First-principles data

* tetragonal AlInBaTe4 (#125): TASK reciprocal of the direction-averaged inverse hole effective mass 0.634 m_0
* rhombohedral HgCd3S2Se2 (#160): r2SCAN+rVV10+SOC reciprocal of the direction-averaged inverse hole effective mass 0.184 m_0
* MgAu2SnTe4 (I-4): HSE06 (remark: doubtful: the gap is so narrow that the bands may be inverted) reciprocal of the direction-averaged inverse hole effective mass 0.079 m_0
* tetragonal Li2Sr2SSeF2 (#99): EV93 (remark: doubtful) reciprocal of the direction-averaged inverse hole effective mass 0.980 m_0
* tetragonal Zn3S2Te (#119): GLLB-SC (remark: doubtful) reciprocal of the direction-averaged inverse hole effective mass 0.499 m_0
* monoclinic ZnMn3S2Te2 (#6): PBEsol reciprocal of the direction-averaged inverse hole effective mass 0.449 m_0, G_Hill 14.72 GPa, VRH Young's modulus 38.66 GPa, highest spin moment of any atom 4.009 μB, Voigt-Reuss-Hill Poisson ratio ν_VRH 0.313, longitudinal sound velocity v_l (polycrystalline) 3.292 km s⁻¹
* Sr2CdO3 (Immm): PBEsol (remark: doubtful) reciprocal of the direction-averaged inverse hole effective mass 1.085 m_0
* rhombohedral Na2GeTeO6 (#148): PBEsol reciprocal of the direction-averaged inverse hole effective mass 2.449 m_0, G_Hill 85.19 GPa, VRH Young's modulus 215.5 GPa, elastic stiffness constant C11 296.0 GPa, elastic stiffness constant C12 98.77 GPa
* TaSe2H (R3m): r2SCAN+D3(BJ) reciprocal of the direction-averaged inverse hole effective mass 0.953 m_0
* tetragonal TiSi4C5 (#82): GFN1-xTB (tight binding) (remark: doubtful) reciprocal of the direction-averaged inverse hole effective mass 1.908 m_0
* tetragonal AgNa2PO4 (#121): PBEsol reciprocal of the direction-averaged inverse hole effective mass 1.743 m_0, G_Hill 21.35 GPa, VRH Young's modulus 57.84 GPa, elastic stiffness constant C11 94.40 GPa, elastic stiffness constant C12 63.72 GPa
* rhombohedral TaLaSr2Se6 (#148): PBEsol reciprocal of the direction-averaged inverse hole effective mass 0.330 m_0, G_Hill 19.74 GPa, VRH Young's modulus 52.56 GPa, elastic stiffness constant C11 90.54 GPa, elastic stiffness constant C12 46.41 GPa
* tetragonal GaInAu2Te4 (#121): HISS (remark: doubtful: the gap is so narrow that the bands may be inverted) reciprocal of the direction-averaged inverse hole effective mass 0.068 m_0
* triclinic ScRbC2S5O (#1): mBEEF reciprocal of the direction-averaged inverse hole effective mass 1.503 m_0
* orthorhombic MgCd2S2Te (#44): PBEsol (remark: doubtful) reciprocal of the direction-averaged inverse hole effective mass 0.327 m_0
* Mg2Zn3S4Se (Imm2): PBEsol (remark: doubtful) reciprocal of the direction-averaged inverse hole effective mass 0.486 m_0
* Li2ScGaTe4 (I-4): HSE06 (remark: doubtful) reciprocal of the direction-averaged inverse hole effective mass 1.043 m_0
* ScInPbCl6 (P312): OFR2 (remark: doubtful) reciprocal of the direction-averaged inverse hole effective mass 1.901 m_0
* monoclinic Zn2Cd3SeSTe3 (#8): PBEsol reciprocal of the direction-averaged inverse hole effective mass 0.156 m_0, G_Hill 17.97 GPa, VRH Young's modulus 48.09 GPa, Voigt-Reuss-Hill Poisson ratio ν_VRH 0.338, longitudinal sound velocity v_l (polycrystalline) 3.600 km s⁻¹
* Ag2ZnSnSe3S (Cm): r2SCAN (remark: doubtful: the gap is so narrow that the bands may be inverted) reciprocal of the direction-averaged inverse hole effective mass 0.138 m_0
* rhombohedral Ga2Y2ScN5 (#160): mBEEF (remark: doubtful) reciprocal of the direction-averaged inverse hole effective mass 0.682 m_0
* tetragonal CaNaRbH4 (#107): OFR2 reciprocal of the direction-averaged inverse hole effective mass 2.050 m_0
* tetragonal Cd2RbCsP2 (#99): PBEsol reciprocal of the direction-averaged inverse hole effective mass 0.454 m_0, G_Hill 15.69 GPa, VRH Young's modulus 38.69 GPa, elastic stiffness constant C11 65.69 GPa, elastic stiffness constant C12 12.40 GPa
* monoclinic SnThK2Se4 (#10): HLE17 reciprocal of the direction-averaged inverse hole effective mass 0.890 m_0
* orthorhombic AlIn4P4Sb (#44): r2SCAN+rVV10 (remark: doubtful) reciprocal of the direction-averaged inverse hole effective mass 0.190 m_0
* tetragonal Zn2SiGeSb4 (#82): r2SCAN reciprocal of the direction-averaged inverse hole effective mass 0.083 m_0, highest phonon frequency at q = 0 for the cell used in the calculation 332.2 cm^-1, energy relative to the composition-weighted average of ZnGeSb2 and ZnSiSb2 in their I-42d forms 0.081 meV atom⁻¹
* trigonal Ag2SrTe2 (#164): LDA reciprocal of the direction-averaged inverse hole effective mass 0.169 m_0
* cubic SrGeCl6 (#225): HISS (remark: doubtful) reciprocal of the direction-averaged inverse hole effective mass 2.117 m_0
* tetragonal Mg4SSe2Te (#115): LDA (remark: doubtful) reciprocal of the direction-averaged inverse hole effective mass 0.669 m_0
* InGa4P5 (Imm2): HLE16 reciprocal of the direction-averaged inverse hole effective mass 0.320 m_0
* hexagonal MgLiSb (#186): PBEsol+D3 reciprocal of the direction-averaged inverse hole effective mass 0.198 m_0
* tetragonal BeNaAs (#129): rSCAN reciprocal of the direction-averaged inverse hole effective mass 0.303 m_0